Formula & Theory & Bulk modulus [GPa] & experiment \\
\hline
cubic GaAs & MACE-MPA-0 (machine-learned potential) & 65 & bulk modulus = 78.9 GPa (zincblende, low-temperature limit) \\